Computed values

1. iridium monosilicide (Pnma), Cl in an interstitial position, alternative low-energy site, Cl coordinated by 2 Si and 3 Ir, 0.74 Å from the nearest ideal Si position, with host Si displaced off-lattice: DFT-r2SCAN shortest Cl-Si interatomic distance 2.21 angstrom, shortest Cl-Ir interatomic distance 2.24 angstrom